RPBE//rev-vdW-DF2 predicts that the reaction O2* → 2 O* on Ir(111) precovered with 7.8 Cl per nm² (1.03 nm² cell) (remark: the layer rearranges into a higher form than its reference, and a lower one may exist; the search may have missed a lower arrangement of the layer; any barrier to entering the layer is left out) has an energy of the transition state relative to the gas-phase reactant of 0.22 eV.

r2SCAN predicts that a Cr dopant on a La site (CrLa) in hexagonal lanthanum sesquioxide (total spin moment of 1 μB in the +2 charge state and 2 μB in the +1 charge state) (remark: such values missed their lab check) has a relaxation energy (charge +2, from the geometry of charge +1) of 1.01 eV, a Huang Rhys factor (charge +2, from the geometry of charge +1) of 28, an effective phonon energy (charge +2, along the +2/+1 configuration coordinate) of 31 meV, a relaxation energy (charge +1, from the geometry of charge +2) of 1.13 eV, a Huang Rhys factor (charge +1, from the geometry of charge +2) of 31 and an effective phonon energy (charge +1, along the +2/+1 configuration coordinate) of 32 meV.

LAK on r2SCAN geometries gives an In atom (bonded to 6 O; 2.79 Å from the defect) at interstitial H (charge +1; as a hydroxyl; nearest metals In at 2.3 Å, In at 2.5 Å, In at 2.6 Å, Zn at 2.7 Å and In at 2.8 Å) in amorphous InGaZnO_x (In/Ga/Zn molar ratio 3/2/1) (remark: such values missed their lab check, which had only other elements; a learned potential made the glass) a quadrupole coupling C_Q of ¹¹⁵In of 226 MHz.

ωB97M-V//ωB97X-D3(BJ) gives gaseous W(CO)5(NH3) (name: amminepentacarbonyltungsten) a change in the anion's energy on relaxing from the neutral's geometry (the anion is in loosely held pieces) of -0.20 eV.

rev-vdW-DF2 predicts that the saddle point for N migration into the Si-terminated (111) surface of NiSi<sub>2</sub> (adsorbed nitrogen at 5.9 atoms per nm² (3 per cell), only the most loosely bound atom going subsurface, between its most favorable sites on the surface and at most 2.58 Å below it) (remark: the layer reconstructs the surface, and other reconstructions may be lower; a whole plane shifted sideways, so it may depend on the slab's size; the saddle leads to a state with a displaced host atom) has a largest displacement of a host atom (in the cell, from all its N atoms together) of 2.86 Å and a strain energy of the host lattice (in the cell, from all its N atoms together) of 4.32 eV.

r2SCAN molecular dynamics predicts that the recoil ejection of S from the surface of (100) surface of molybdenum, initially bare, with 15.2 sulfur atoms added per square nanometer (PKA: outermost S with 3 S–Mo bonds to the surface, direction: outward normal, cell: 0.79 nm², temperature: 0 K) (remark: this method missed its lab check on differences between elements' cohesive energies; from the kinematics of one elastic head-on hit from behind, so not a sputtering threshold) has a minimum He ion energy to give the threshold recoil of 15.7 eV, a minimum Ne ion energy to give the threshold recoil of 6.54 eV, a minimum Ar ion energy to give the threshold recoil of 6.27 eV, a minimum Kr ion energy to give the threshold recoil of 7.74 eV, a minimum Xe ion energy to give the threshold recoil of 9.82 eV and a minimum electron energy to give the threshold recoil of 83.7 keV.

rev-vdW-DF2 gives H2 adsorbed on Si-terminated PtSi(011) (axes b < a < c) precovered with 5.1 H per nm² (1.58 nm² cell) a H-H bond length within the adsorbate of 0.75 Å.

r2SCAN predicts that an O atom (bonded to 3 Ga at 1.86 to 1.87 Å) in amorphous Ga-Zn-O with Ga:Zn = 2:1 (undefected host, quenched structure no. 3) (remark: such values missed their lab check; a learned potential made the glass) has a quadrupole coupling C_Q of ¹⁷O of 4.99 MHz and a field-gradient asymmetry η of 0.56.

rev-vdW-DF2 predicts that SiBr<sub>4</sub> adsorbed on Si-terminated Mo<sub>3</sub>Si(110) with 11.8 × 10¹⁴ atoms/cm² of predeposited Si (periodic surface cell of 1.35 square nanometres) (remark: this method missed its lab check on clean surfaces; it binds differently on the clean surface) has a change in adsorption energy from the clean surface (positive if weaker) of 0.07 eV.

PBEsol on rescaled r2SCAN geometries predicts that He trapped at a vacancy of N in HfN in Fm-3m (He next to 3 Hf and 3 N, including the vacancy's formation, He taken from He gas, removed N referred to the pure element) (remark: not checked against measurements) has a solution energy (without zero-point energy) of 6.82 eV and a solution energy (with zero-point energy from r2SCAN) of 6.93 eV.

r2SCAN predicts that the Fe-S pair (FeGa–SN) in gallium mononitride (GaN) (lowest-energy structure taken separately for each charge) (remark: not checked against measurements) has a relaxation volume (charge +1, Fermi level at the valence band top) of 13.3 Å³, a relaxation volume (charge +1, Fermi level at the conduction band bottom) of 19.0 Å³, a slope of the formation energy with tensile biaxial strain in the (001) plane (charge +1, Fermi level at the valence band top) of -301 meV/% and a slope of the formation energy with tensile strain under uniaxial stress along [100] (charge +1, Fermi level at the valence band top) of -102 meV/%.

LAK on r2SCAN geometries predicts that an In atom (bonded to 5 O; 3.62 Å from the defect) at an O vacancy with one H 2.3 Å away (charge -1; as H on metal; the missing O was bonded to 1 In and 2 Zn; the metals nearest to the vacant site are Zn at 1.5 Å, Zn at 1.6 Å, In at 1.8 Å, In at 3.0 Å and In at 3.7 Å) in amorphous In-Zn-O with In:Zn = 5:1 (remark: such values missed their lab check, which had only other elements; a learned potential made the glass; it may ionize in a larger cell; metals trap two of the electrons, and in HSE06 such forms are almost never as stable as charge +1) has a quadrupole coupling C_Q of ¹¹⁵In of 112 MHz.

r2SCAN gives a V_As+2H defect near the interface of Al<sub>2</sub>O<sub>3</sub> on GaAs(001) with an Ga-terminated surface (1.7 Å deep in GaAs, from interface 1 at its cation-terminated top (001) face bordering Al<sub>2</sub>O<sub>3</sub>) (remark: one site in one model; one charge is only metastable; the same calculation in HSE06 missed its lab check) a transition level above valence band of GaAs (-2/-3) of 1.17 eV.

B3LYP-D4/C-PCM predicts that the first intermediate in the aqueous cleavage of the Si-Ge bond of Si(GeH3)(OH)2-GeH3 (a cluster model of SiGe) by HF (6 further explicit waters, etchant at 1 mol/L, associative path; at this point: adduct) has a Si-Ge distance (bond to the leaving group) of 2.486 Å, a Si-F distance (new bond) of 1.813 Å and an angle between the new bond and the bond to the leaving group of 177 degrees.

HSE06 ΔSCF on r2SCAN geometries predicts that the F-Sb pair (FO–SbGe) in rutile germanium(IV) oxide in P4<sub>2</sub>/mnm (charge 0, atom: F with 2 Ge at 1.88 to 1.95 Å, 1 Sb at 2.35 Å and 3 O at 2.37 to 2.43 Å, part of the defect) (remark: such values missed their lab check, which had only other elements) has a core-level F 1s binding-energy shift (relative to F on O's site at charge +1) of -1.28 eV.

PBEsol ΔSCF on r2SCAN+rVV10 geometries gives a surface As atom (bonded to H and 3 Ga; 0.3 Å below the adsorbate-free surface's top heavy atom) beside the adsorbed product of the step NH3 → NH2* + H* (NH3 dissociates at a bond to H) on pristine GaAs(110) (adsorbed at an areal density of 0.74/nm²) (remark: its lab check passed, but had no case like this; its calibration, in a metal, may not carry over; the product may have lower forms) a core-level As 3d5/2 binding energy (from the vacuum level of the adsorbate-free surface, calibrated to one measured line) of 46.29 eV.

r2SCAN+rVV10 gives the clean (111) surface of Cu<sub>2</sub>O following HBr adsorption to a coverage of 2.4 molecules/nm² (in-plane supercell area: 1.24 nm2) (remark: a rebuilt layer, which a real surface needn't reach; from a provisional projection) a mean ICOHP of the intact back bonds to Cu before the modification (lifted surface Cu bonded to 2 Br of the added atoms) of -0.75 eV and a mean ICOHP of the intact back bonds to Cu after the modification (lifted surface Cu bonded to 2 Br of the added atoms) of -0.06 eV.

ωB97M-V/SMD//B3LYP-D4 gives the intermediate in the aqueous cleavage of the Si-C bond of Si(OH)3-C6H5 (a cluster model of a low-k film, as made or after a plasma) by OH⁻ (3 further explicit waters, etchant at 1 mol/L, associative path; at this point: adduct) a Si-C Wiberg bond order (bond to the leaving group) of 0.68, an intrinsic atomic orbital charge on the central Si of 1.77 e and an intrinsic atomic orbital charge on the leaving C of -0.41 e.

r2SCAN+rVV10 gives the band of the rock of CH3 bonded to N (mixed with the antisymmetric N-C stretch of CH3 bonded to N; the lower in wavenumber of 2 such; 9 modes per cell) at the reacting site after the step O-H* + Hf(NMe2)4 → O-Hf(NMe2)3* + HNMe2 on 4H-SiC(0001) surface with each topmost Si atom terminated by one OH group (slab model with a cell area of 1.0 nm²) (remark: an idealized termination; the product may have lower forms) a share of the named motion in the band of 74 %.

r2SCAN molecular dynamics gives one impact of a neutral 25 eV F atom on clean (100) surface of silicon with buckled dimers in a p(2×2) arrangement (0° off normal, aimed 0.1 Å from the uppermost Si, initial line of flight 0.10 Å from top Si and 1.82 Å from Si at depth 1.4 Å, T<sub>sub</sub> = 0 K, depth w.r.t. the uppermost host atom (+ below, − above)) (remark: the pseudopotentials make the closest collision's repulsion too low; the slab is thin for this impact; one trajectory, not a mean) a depth of the projectile (at 0.6 fs) of -3.31 Å, a depth of the projectile (at 4.4 fs) of -2.68 Å, a depth of the projectile (at 8.2 fs) of -2.05 Å, a depth of the projectile (at 11.8 fs) of -1.42 Å, a depth of the projectile (at 15.6 fs) of -0.94 Å and a depth of the projectile (at 21.2 fs) of -1.05 Å.

HSE06 gives Sr on Hf's site next to W on Hf's site in monoclinic HfO2 in P21/c (charge -2, spin 1, about C1 symmetry, nucleus: Hf with 7 O at 1.95 to 2.35 Å, 3.43 Å from the atom with the most spin) (remark: hardly checked against measurements for such a metal; the isotropic part lacks core polarization) a principal ¹⁷⁷Hf hyperfine value (smallest in size) of 3.73 MHz, a principal ¹⁷⁷Hf hyperfine value (middle in size) of 4.33 MHz and a principal ¹⁷⁷Hf hyperfine value (largest in size) of 5.44 MHz.

rev-vdW-DF2 gives the reaction Al(CH3CH(CH2)CH3)Cl* → AlCl* + CH3CH(CH2)CH3* on Al-terminated Ni2Al3(10-11) (remark: this method missed its lab check; the barrier may be too low, as DFT didn't follow the whole path) an activation barrier from the adsorbed reactant of 0.43 eV.

r2SCAN+rVV10 on rev-vdW-DF2 geometries predicts that an ordered monolayer of the phosphonic acid C6H2F5O3P (R-PO(OH)2 → RPO3H* + ½ H2, R = pentafluorophenyl) on clean RuAl(110) (remark: not checked against measurements; r2SCAN+rVV10's magnetism here may be an artefact; a small difference, which magnifies errors) has a reaction energy per added molecule (on going from 2.66 to 3.19 per nm², negative if favourable) of -3.6 eV and a reaction energy per added molecule (on going from 3.19 to 3.99 per nm², negative if favourable) of -2.6 eV.

HSE06 ΔSCF on r2SCAN geometries predicts that the nearest metal to an H on metal at an O vacancy holding two H (charge +2) in amorphous In-Zn-O with In:Zn = 1:1 (remark: not checked against measurements; a learned potential made the glass; without the cell's charged background, about 0.2 eV higher per unit of positive charge; some sites include a lasting rearrangement of the glass) has a core-level In 3d binding-energy shift (relative to its element's mean in the defect-free film, mean over 4 sites where that is In) of 0.24 eV, a core-level In 3d binding-energy shift (relative to its element's mean in the defect-free film, lowest of 4 sites where that is In) of -0.03 eV and a core-level In 3d binding-energy shift (relative to its element's mean in the defect-free film, highest of 4 sites where that is In) of 0.52 eV.